{"compound": "(11-20)-oriented CoNi2Pd surface", "space_group": "P-6m2", "system": "7.7 Å slab", "method": "EAM (force field)", "surface energy [J/m²]": 1.84}
{"compound": "(100)-oriented CuSbSe surface", "space_group": "Pmn2_1", "system": "7.7 Å slab", "method": "PET-MAD-S 1.6 (machine-learned potential)", "surface energy [J/m²]": 0.31}